Calculated properties

With DFT (PBEsol), we obtain for LuGa2AlS6 in R3 (+4.5% biaxial strain in the (0001) plane) an out-of-plane strain normal to (0001) of -3.726 %.
Calculations on copper vanadium antimonide (Cu3V2Sb4) in P63/mmc (-0.75% axial strain in the [1-100] direction) with DFT (PBEsol) yield a near-Fermi-level density of states (DOS, window half-width ≈ 0.4 eV) of 0.452 states/eV per atom, a strain energy per atom of 0.564 meV per atom and a uniaxial stress (+ tensile, − compressive) of -1.267 GPa.
As measured, CuAlO2 (P63/mmc) has a = 2.863, c = 11.314 Å (delafossite, 2H). As measured, CuAlO2 (delafossite, R-3m) has a density of 5.06 g/cm³. With DFT (PBEsol), we obtain for 2H-CuAlO2 a unit-cell parameter a of 2.850 angstrom, a unit-cell edge length c of 11.29 angstrom, a crystallographic density Dx of 5.127 g/cm³, an average nearest-neighbour interatomic distance of 1.868 angstrom, a shortest Cu–X distance (X in the first shell) of 1.855 angstrom and a longest Cu–neighbour distance in the first coordination sphere of 1.855 angstrom.
With DFT (PBE), we obtain for RuRh2Co2 intermetallic in I4/mmm an atomic volume of 12.9 Å³ per atom.